| crystal | space group | method | remark | formation energy [eV per atom] |
|---|---|---|---|---|
| H₂BiSbS₄ | #8 | LDA | doubtful: it includes the strain energy of another functional's geometry | -0.29 |
| Ba₂SCl₂ | #164 | RPA@r2SCAN | - | -2.72 |
| strontium calcium cadmium selenide SrCa₄CdSe₆ | #12 | PET-OMAD-S (machine-learned potential) | - | -1.77 |
| Sn₈SSe₆Te | #65 | r2SCAN+rVV10 | doubtful: it includes the strain energy of another functional's geometry | -0.42 |